With r²SCAN, we obtain for CsCr3Se3 (cesium chromium selenide) (space group P63/m) a conduction-band effective mass of 1.10 m_0.
With r²SCAN, we obtain for KCe(NH2)4 (space group C2/c) a conduction-band effective mass of 0.56 m_0.
Calculations on CsLiOsCl6 (cesium lithium osmium chloride) (space group P312) with r²SCAN+rVV10 yield a conduction-band effective mass of 6.90 m_0.
Calculations on cubic double perovskite Ba2ScTaO6 with r²SCAN yield a conduction-band effective mass of 0.66 m_0.
Calculations on BaLaInS4 (space group P21/m) with r²SCAN+rVV10 yield a conduction-band effective mass of 0.60 m_0.
Calculations on K2TmSbTe4 (space group P2/m) with r²SCAN+rVV10 yield a conduction-band effective mass of 0.26 m_0.
Calculations on C3H4N6O (space group P21/c) with r²SCAN+rVV10 yield a conduction-band effective mass of 5.00 m_0.
Calculations on Ba3BiN2 (barium bismuth nitride) (space group Cmcm) with r²SCAN+rVV10 yield a conduction-band effective mass of 0.55 m_0.
With r²SCAN, we obtain for Yb6IrO12 (ytterbium iridium oxide) (space group R-3) a conduction-band effective mass of 6.30 m_0.
Calculations on Na4EuGe2S6 (space group C2) with r²SCAN yield a conduction-band effective mass of 0.86 m_0.
With r²SCAN+rVV10, we obtain for C12H15NO5 (space group P21) a conduction-band effective mass of 11.00 m_0.
With r²SCAN, we obtain for CaSi(PO4)2 (space group C2/m) a conduction-band effective mass of 0.54 m_0.
Calculations on BaAg(SO4)2 (space group C2/m) with r²SCAN yield a conduction-band effective mass of 6.40 m_0.
With r²SCAN, we obtain for barium hexafluoroplumbate(IV) (space group R-3m) a conduction-band effective mass of 0.76 m_0.
Calculations on C14H20BClFeOSn (space group P-1) with r²SCAN+rVV10 yield a conduction-band effective mass of 4.10 m_0.
Calculations on MgMn2(PO4)2F2 (space group P1) with r²SCAN+U yield a conduction-band effective mass of 6.00 m_0.
With r²SCAN+rVV10, we obtain for BiInTe3 (bismuth indium telluride) (space group P21/m) a conduction-band effective mass of 0.25 m_0.
With r²SCAN+rVV10, we obtain for Pb6LaO7Cl (space group C2/m) a conduction-band effective mass of 0.66 m_0.
With r²SCAN, we obtain for Na2Cd2TeO6 (space group C2/m) a conduction-band effective mass of 0.36 m_0.
Calculations on BiScBr6 (bismuth scandium bromide) (space group C2) with r²SCAN+rVV10 yield a conduction-band effective mass of 13.00 m_0.
With r²SCAN+rVV10, we obtain for C5H7ClN2O3S (space group P21/c) a conduction-band effective mass of 9.90 m_0.
Calculations on Na2CaHfS4 (space group P2/m) with r²SCAN yield a conduction-band effective mass of 0.63 m_0.
With r²SCAN, we obtain for YRuO4 (yttrium ruthenium oxide) (space group P21/c) a conduction-band effective mass of 1.00 m_0.
With r²SCAN+rVV10, we obtain for CsAlP2Se3S4 (space group C2) a conduction-band effective mass of 0.82 m_0.
With r²SCAN+rVV10, we obtain for C14H16N6O2 (space group Cc) a conduction-band effective mass of 22.00 m_0.
With r²SCAN, we obtain for KLiO (potassium lithium oxide) (space group Pnma) a conduction-band effective mass of 0.49 m_0.
Calculations on Na3Ca3ReO8 (space group R-3m) with r²SCAN yield a conduction-band effective mass of 4.10 m_0.
With r²SCAN, we obtain for caesium iodate (space group Pmn21) a conduction-band effective mass of 0.67 m_0.
With r²SCAN+rVV10, we obtain for HgGa2I2 (mercury gallium iodide) (space group R-3m) a conduction-band effective mass of 0.42 m_0.
Calculations on CsSbO(OH)4 (space group P-1) with r²SCAN yield a conduction-band effective mass of 0.50 m_0.
Calculations on manganese(II) borohydride (space group I41/acd) with r²SCAN yield a conduction-band effective mass of 8.10 m_0.
Calculations on Ra2Ca2Sb2O (space group I4/mmm) with r²SCAN+rVV10 yield a conduction-band effective mass of 0.24 m_0.